When 10H-zinc sulphide (21$\bar{3}$0) (terminated by Zn$_3$S$_3$ over Zn$_4$S$_4$) is calculated with r²SCAN, the E$_{surf}$ is 0.7 J m-2.
When the (001) surface of MgCdSn2As4 in I-4 (ending in half a plane of As over CdSn and, on the other side, ending in half a plane of As over MgSn) is calculated with r2SCAN+rVV10, the average surface energy is 0.80 J m-2 and the average of the principal surface stresses (mean of both faces, tension positive) is 1.0 N/m.
We ran r²SCAN on an excess electron self-trapped as a small polaron in Ti$_2$Pd$_2$AlSb in I$\bar{4}$2d, No. 122 (remark: no self-trapped carrier was found) and found that its stabilisation energy of the self-trapped state is 0.00 eV.
We ran r²SCAN on Sr on Hf's site next to Ta on Hf's site in HfZrO4 in Pc (an ordered alloy) and found that its E(−1/−2) - E$_{VBM}$ is 4.28 eV and its E(−2/−3) - E$_{VBM}$ is 4.41 eV.
We ran r²SCAN on a (100) slab of potassium metavanadate (KVO$_3$) in Pbcm, No. 57 (terminated by K over O) and found that its E$_{surf}$ is 0.5 J m-2.
When CuZnGaSe$_3$ (010) in Cm, No. 8 (terminated by CuZnGaSe$_3$ over CuZnGaSe$_3$) is calculated with r²SCAN, the surface relaxation Δz of the outer Cu atoms (relative to the slab center, outward positive) is -0.55 angstrom, the surface relaxation Δz of the outer Zn atoms (relative to the slab center, outward positive) is -0.52 angstrom and the surface relaxation Δz of the outer Ga atoms (relative to the slab center, outward positive) is -0.53 angstrom.
We ran r2SCAN with HSE06 band edges on a Si-on-Zn antisite ($\mathrm{Si_{Zn}}$) in chalcopyrite zinc silicon arsenide (at the chemical potential limit most favorable to the defect) and found that its midgap formation energy is 1.68 eV.
We ran r²SCAN on orthorhombic dicobalt phosphide and found that its net magnetization is 0.0 μ_B/atom.
We ran r2SCAN+rVV10 with HSE06 band edges on an As vacancy defect ($\mathrm{Vac_{As}}$) in BaAgAs in P6$_3$/mmc, No. 194 and found that its number of unpaired electrons in the +1 charge state is 0.00 and its number of unpaired electrons in the 0 charge state is 1.
When Ti$_6$Al$_2$N (10$\bar{1}$1) in P$\bar{3}$m1, No. 164 (terminated by a half-occupied layer of Ti over 2 Ti and, on the other side, terminated by a half-occupied layer of Ti over TiAl) is calculated with r²SCAN, the average surface energy is 2.28 J m-2 and the average of the principal surface stresses (mean of both faces, tension positive) is 1.1 N/m.
We ran r²SCAN on an excess electron self-trapped as a small polaron in Cu$_6$Zn$_3$Sn$_3$Se$_4$S$_8$ in Cm, No. 8 (remark: no self-trapped carrier was found) and found that its stabilisation energy of the self-trapped state is 0.00 eV.
We ran r²SCAN on Ti$_5$NbO$_{12}$ (110) in C2/m, No. 12 (terminated by O over O and 2 Ti) and found that its tensile surface stress τ averaged over in-plane directions is -1.1 N/m.